Computed values

With LAK, we obtain for cubic La3YC (Pm-3m) a calculated bandgap energy of 0.00 eV.